We ran r²SCAN on Si in an interstitial position in cubic lanthanum oxide and found that its Bader charge of the Si atom (defect charge +4) is 3.29 e.